First-principles data

With r2SCAN ΔSCF on r2SCAN+rVV10 geometries, we obtain for a surface Zr atom (bonded to 6 O, and to F of the adsorbate; 1.6 Å below the adsorbate-free surface's top heavy atom) beside intact adsorbed CHF3 on ZrO$_2$($\bar{1}$11) (monoclinic, hydroxylated, bridging OH at 4.5 nm⁻²) (surface coverage 0.75 nm⁻²) (remark: its lab check passed, but had no case like this; less sure for a transition metal in a compound) a Zr 3d5/2 binding energy shift relative to the substrate peak of -0.18 eV, an initial-state Zr 3d5/2 chemical shift referenced to the substrate signal of -0.30 eV and a Zr 3d5/2 final-state shift vs. the substrate line of 0.12 eV.